| compound | symmetry | method | calculated VBM–CBM gap [eV] |
|---|---|---|---|
| PbSi4GeC4 | Cm | N12 | 0.00 |
| calcium magnesium bismuth hydride (CaMgBiH) | P4/nmm | HSE06 | 0.55 |